strontium tungstate (No. 125) | r2SCAN+U, scaled to measurement | Eem(Mn²⁺) from r²SCAN+U 2.17 eV
TaCo (Pm-3m) | r2SCAN meta-GGA | magnetic moment per atom 0.93 μ_B/atom
TiZn2ON2 (No. 36) | HSE06 hybrid DFT | cell volume per atom 12.2 Å3/atom
Ac3NaGeS3 (No. 221) | r2SCAN meta-GGA | magnetic moment per atom 0.00 μ_B/atom
Mn4SiP3 (No. 6) | r2SCAN meta-GGA (remark: the magnetic order is undecided) | highest magnetic moment on any atom 2.45 Bohr magnetons | saturation magnetisation μ_0M_s 0.00 T | Fermi-level spin polarization magnitude 0.00 % | energetic preference for ferromagnetism over the lowest-lying alternative ordering -15 meV per magnetic atom
(010) Fe7Mn2Si3 surface (No. 2) | RPBE | RPBE adsorption energy of O -0.86 eV | ΔE_ads(NH2) at the RPBE level -0.71 eV | ΔE(*O) − ΔE(*NH2) (GGA-RPBE) -0.15 eV
Ga3Tl3SiSe8 (No. 112) | r2SCAN+rVV10 | calculated band gap 1.66 eV
LiInSn2Sb4 (I-42m) | r2SCAN+rVV10 | weighted surface energy of the Wulff shape 0.59 J m⁻² | percentage of total facet area from the dominant form in the equilibrium morphology 34 % | ECS flatness 1 | Wulff shape elongation 1.08 | degree of sphericity of the equilibrium crystal habit 0.97 | formation energy of a 5 nm nanoparticle 0.016 eV per atom
IrY2Ge2 (No. 12), element: Ir | r2SCAN meta-GGA | surface energy γ of the lowest-energy face in its most stable termination 1.01 J m⁻² | work function Φ for the most stable facet and termination 2.80 eV | proportion of iridium on the lowest-energy crystal face as viewed from above 16 %
ZnMg2Te3O12 (No. 162) | HSE06 hybrid DFT | calculated band gap 3.41 eV
TlHf (No. 63) | DFT (PBEsol) | cell volume per atom 22.4 Å3/atom
(111) Cu3Au-type Pt3Mg surface | r2SCAN+rVV10 | E_vac − EF 4.90 eV